Simulation summary

We ran transition-state theory on optB88-vdW//r²SCAN+rVV10 (no better than guessing on published processes) on the initial uptake of dicarbonyl(cyclopentadienyl)(ethyl)ruthenium with no inhibitor on Cu with native oxide, represented by Cu2O(100) bearing 5.6 bridging OH/nm², compared to a-SiO2 bearing 4.1 OH/nm² (precursor at 10 Pa) (remark: r2SCAN+rVV10 missed its lab check on sticking probabilities; first steps on ideal surfaces, not a film's selectivity; one patch of a glass that a learned potential made; the slab has a lower form; this approach missed its lab check on selectivity; uptake on SiO2 is rough; uptake on oxidised Cu may be too high) and found that its log10 of the uptake rate on oxidised Cu over that on SiO2 (150 °C) is -8.4, its log10 of the uptake rate on oxidised Cu over that on SiO2 (250 °C) is -7.2 and its log10 of the uptake rate on oxidised Cu over that on SiO2 (350 °C) is -6.2.